First-principles data

LaCN₂I (P2₁/m, #11) was studied in HISS, where its calculated band gap equals 3.51 eV.

CsNa2BiF6 (R3) was studied in PBEsol, where its lowest optical phonon at the zone centre (negative if imaginary) equals 56.13 cm⁻¹, its mean electronic relative permittivity equals 2.390, its long-wavelength refractive index (mean over directions) equals 1.546 and its birefringence (extraordinary less ordinary index) equals -0.032.

Ir₂PtNi (I4̄m2, #119) (at the lattice parameters of Ir₂CoNi) was studied in r2SCAN+rVV10, where its net moment equals 0.11 μB per atom.

Within DD-r2SCANH, cubic MnZrF6 (Fm-3m) is found to have a largest spin moment on one atom of 4.546 μB.

L11 PtCu (+1.5% equibiaxial strain in (112̄0)) was studied in r2SCAN (remark: without LO-TO splitting), where its top optical phonon equals 221 cm⁻¹.

Within HSE06, Al₅P₃AsSb (R3m, #160) (at the lattice parameters of Ga₅P₃AsSb) is found to have a calculated band gap of 0.70 eV.

Within rVV10, CuSnSeS₂ (C2/m, #12) is found to have a density of states within about 0.2 eV of the Fermi level of 0.431 states/eV per atom, a shear modulus (Hill average) of 15.48 GPa, a Young's modulus (Hill average) of 40.04 GPa and a Poisson's ratio (Hill average) of 0.293.

MoAs (P6̄m2, #187) (at the lattice parameters of MoP) was studied in PBEsol+DMFT, where its calculated band gap equals 0.00 eV.

SnHf₂SiO₈ (C2/m, #12) was studied in PET-OMAD-S (machine-learned potential), where its volume equals 11.1 Å³ per atom.

Within r2SCAN, FeSbAs (Pmn2₁, #31) is found to have a lowest optical phonon at the zone centre (negative if imaginary) of 98.01 cm⁻¹.

Ca₃ZnO₄ (Pm3̄m, #221) was studied in PBEsol, where its birefringence (extraordinary less ordinary index) equals 0.000.

HgSc₂Se₂Te₂ (C2, #5) (+3% equibiaxial strain in (001)) was studied in PBEsol, where its lowest optical phonon at the zone centre (negative if imaginary) equals 21.43 cm⁻¹, its mean electronic relative permittivity equals 8.516 and its long-wavelength refractive index (mean over directions) equals 2.918.